First-principles data

With HSE06 hybrid DFT, we obtain for Al2InGa3Sb6 [P31m] (remark: doubtful: it includes the strain energy of another functional's geometry) a ΔE_mix vs. P3m1 InGaSb2 and P3m1 AlGaSb2 of -2.764 meV/atom. With revPBE, we obtain for AlIn2Ga3Sb6 [P31m, no. 157] (remark: doubtful: it includes the strain energy of another functional's geometry) a ΔE_mix vs. P3m1 InGaSb2 and P3m1 AlGaSb2 of -2.408 meV/atom.